First-principles data

Q: What does ωB97M-V/C-PCM//B3LYP-D4 give for the aqueous cleavage of the Si-O bond of Si(CH3)(OH)2-OSiH3 (a cluster model of a low-k organosilicate) by water (helped by F⁻) (3 further explicit waters, etchant at 1 mol/L, associative path) (remark: this method missed its lab check)?
A: The free energy of activation ΔG_act (25 °C, max. rise from reactants or any prior minimum) is 83.5 kJ mol⁻¹ and the log10 of the pseudo-first-order Eyring rate constant per bond in s⁻¹ at 25 °C and 1 mol/L etchant is -1.8.

Task: estimate the r2SCAN+rVV10 result for Ge(111), with one H on each top Ge atom, after replacing 7.2 H per nm² by Br (1.25 nm² cell).
Answer: q_Br from Bader charge analysis, averaged over added Br with 1 Ge in the first coordination shell -0.41 e and average Br–Ge bond length of added Br bonded to 1 Ge 2.307 Å

Q: What does r2SCAN give for an O atom (neighbours Ga at 1.82 Å (which has 4 O), Ga at 1.85 Å (4 O)) in amorphous multicomponent oxide with In, Ga and Zn cations in a mole ratio of 1:4:1 (defect-free, melt-quenched sample 6) (remark: not checked against measurements; a learned potential made the glass)?
A: The O 1s BE shift (initial state only) vs. mean O BE of the defect-free film is -0.12 eV.

Task: estimate the rev-vdW-DF2 result for the reaction SiF2I2* → SiF2I* + I* on Si/Ti-terminated Ti5Si3(0001) (remark: not checked against measurements; the program warned about an electronic state; an adsorbate has partly split).
Answer: ΔE of reaction with adsorbates at infinite separation -1.88 eV

Task: estimate the transition-state theory on PBEsol result for a single Al atom adsorbed on Rh(111) at a biaxial strain of −3% (remark: not checked against measurements).
Answer: jump rate per path along the easiest diffusion direction at 25 °C 8.4e+09 s⁻¹, jump rate per path along the easiest diffusion direction at 100 °C 2.9e+10 s⁻¹ and jump rate per path along the easiest diffusion direction at 250 °C 1.2e+11 s⁻¹

Q: What does r2SCAN+rVV10//rev-vdW-DF2 give for Al(C2H5)2(hfac) adsorbed on Al/Cu-terminated η2-CuAl(001) (axes b < c < a) (hfac: hexafluoroacetylacetonate) (remark: the same calculation in rev-vdW-DF2 missed its lab check on binding energies)?
A: The adsorption Gibbs free energy ΔG_ads(T, p) at T = 200 °C and p = 10 Pa, harmonic approximation is -1.54 eV, the adsorption Gibbs free energy ΔG_ads(T, p) at T = 300 °C and p = 10 Pa, harmonic approximation is -1.21 eV and the adsorption Gibbs free energy ΔG_ads(T, p) at T = 400 °C and p = 10 Pa, harmonic approximation is -0.88 eV.

Task: estimate the harmonic transition-state theory on rev-vdW-DF2 result for the reaction Mo(PhMe)2* → Mo(PhMe)* + PhMe* on Mo(110) precovered with 1.1 PhMe per nm² (slab area 1.75 × 10⁻¹⁴ cm² per cell) (remark: this method missed its lab check on clean surfaces' barriers; the barrier may be far too high, as the path may not begin at the reactant's lowest pose; the path may rise further; any barrier to entering the layer is left out; only an estimate, as no saddle converged; may be too fast, as any rise to the separated fragments isn't counted).
Answer: log10 of the reactive sticking coefficient at 300 °C, neglecting site blocking by the layer 0.0

Q: What does r2SCAN give for polar orthorhombic (Pca21) ZrO₂ with Zn on 3.12% of the cation sites and compensating vacancies on 1.56% of the O sites (ε = 0% (biaxial), (001) film, Zr₃₁ZnO₆₃ SQS supercell, uniform P reversal, spacer and polar layers trading places) (remark: not checked against measurements)?
A: The polarisation switching barrier is 36.0 meV per formula unit, the E_reversed − E_initial (dopants fixed in place) is 17.8 meV per formula unit and the spontaneous polarization Ps (half the switched charge along c) is 47.2 μC/cm2.

Task: estimate the HSE06 on r2SCAN geometries result for a Ga atom (bonded to 4 O; 3.99 Å from the defect) at interstitial H (charge +1; as a hydroxyl; nearest metals Ga at 2.3 Å, Ga at 2.6 Å, Ga at 2.7 Å, Ga at 2.7 Å and Ga at 2.9 Å) in Ga₂O₃ with an amorphous structure (remark: such values missed their lab check; a learned potential made the glass).
Answer: C_Q(⁷¹Ga) 7.7 MHz

Task: estimate the PBEsol ΔSCF on r2SCAN+rVV10 geometries result for a surface F atom (bonded to Al of the adsorbate; accepting an H bond from N; 1.5 Å above the adsorbate-free surface's top heavy atom) beside reacted AlEt3 (split into C4H10AlF (with F from the slab, on F) and C2H5 (on Si)) on (0001) face of beta-Si₃N₄ with surface densities of 6.0 nm⁻² F and 6.0 nm⁻² NH (adsorbed at a surface density of 0.67 × 10¹⁴ per cm²) (remark: its lab check passed, but had no case like this; other products may be lower).
Answer: F 1s BE (vs. E_vac of the adsorbate-free surface, one-point calibration to experiment) 690.04 eV

Task: estimate the r2SCAN result for the complex formed by a fluorine dopant on a carbon site and a carbon vacancy (FC–VC) in 4H-silicon carbide (hexagonal and quasi-cubic C sites, net spin 0 μB at charge +1 and 1 μB at charge 0, metastable configuration at charge 0) (remark: it has rearranged away from the named sites; such values missed their lab check).
Answer: structural relaxation energy of the q = +1 state from the atomic positions of the q = 0 state 0.47 eV, SHR in charge state +1, from the geometry of charge state 0 9.8, ħω_eff, charge state q = +1, along the +1/0 configuration coordinate 42 meV, structural relaxation energy of the q = 0 state from the atomic positions of the q = +1 state 0.43 eV, SHR in charge state 0, from the geometry of charge state +1 8.6 and ħω_eff, charge state q = 0, along the +1/0 configuration coordinate 44 meV

Q: What does RPBE//r2SCAN+rVV10 give for SrO-terminated tetragonal SrTiO₃ (001), originally clean, after adsorbing 2.5 HCl per square nanometre (periodic surface cell, 1.21 nm² in area)?
A: The E_vac(modified) − E_vac(unmodified), each relative to the potential deep in the slab is 2.79 eV.